| Crystal | Method | Ti-O distance in the transition state (breaking bond) [Å] | Magnitude of the transition state's imaginary frequency (rigid slab) [cm-1] | Net Bader charge on the adsorbate in the transition state [e] | Zero-point correction to the forward barrier [eV] |
|---|---|---|---|---|---|
| the reaction TiO(CH3CH(CH3)O)2* → Ti(CH3CH(CH3)O)2* + O* on N/Ti-terminated TiN(100) | rev-vdW-DF2 | 3.54 | 37 | -0.53 | -0.02 |